DFT results

| Compound | Case | Method | Remark | d_min(Ru–O) [angstrom] | Maximum bond distance r_max(Ru–O) [angstrom] | Closest Ru–Si contact distance to the surface [angstrom] | Longest adsorbate–surface Ru–Si bond [angstrom] | z − z(top heavy atom of the adsorbate-free surface) [angstrom] |
|---|---|---|---|---|---|---|---|---|
| Si(100)-(2×1) with every dimer capped by one NH₂ and one H, the NH₂ groups aligned on one side of the row | Ru atom (in O2Ru; bonded to 2 O, and to 3 Si of the surface) of reacted RuO4 (split into ORu (on Si) and 3 × O (on Si)), adsorbed at a surface density of 0.85 × 10¹⁴ per cm² | r2SCAN+rVV10 | other products may be lower | 2.13 | 2.19 | 2.29 | 2.45 | -2.6 |